compound & symmetry & method & average volume per atom [Å³/atom] \\
\hline
Mo$_{3}$WSe$_{8}$ & Imm2, orthorhombic & rev-vdW-DF2 & 20.5 \\